Compound, Case, Functional, Remark, Gallium-69 contact hyperfine constant [MHz], Axial hyperfine coupling constant b of ⁶⁹Ga (with A∥ = a + 2b) [MHz]
GaN, "complex formed by a substitutional scandium impurity at the gallium site and a substitutional iron impurity at the gallium site (Sc_Ga–Fe_Ga), charge 0, spin 5/2, about C1 symmetry, nucleus: Ga with 4 N at 1.94 to 1.95 Å, 3.21 Å from the atom with the most spin", r2SCAN on HSE06 geometries, the isotropic part lacks core polarization; in a test radical the isotropic part was over 25% off the all-electron value, 8.27, 1.08